Simulation summary

Within DFT-r2SCAN, the Sc4TeS2 (001) surface in Cmcm (terminated by half a layer of ScTe over Sc) is found to have a work function Φ of 3.36 eV. the Dy2MgGe2 (110) surface in P4/mbm (terminated by Dy over Ge) was studied in DFT-r2SCAN, where its work function Φ equals 2.75 eV.